crystal & space group & functional & result \\
\hline
Ba$_{2}$CaMoO$_{6}$ & #12 & r²SCAN & hole mass (along c) 3.0 m_e; hole mass (along b) 3.1 m_e; hole mass (normal to the bc plane) 3.5 m_e \\
ε-AuSn$_{2}$ & - & r²SCAN & absorption of a small sphere in water (400 to 700 nm) 9.4 μm²/μm³; absorption of a small sphere in water (700 to 1350 nm) 2.9 μm²/μm³ \\
Ba$_{3}$BiAs & #14 & r2SCAN+rVV10 & quadrupole coupling size (As) 37.8 MHz; highest NQR line (As) 20.3 MHz \\
Y$_{2}$Ag$_{5}$Zn$_{12}$ & #166 & r²SCAN & resistivity times mean free path along worst axis 17.5 ×10⁻¹⁶ Ω m² \\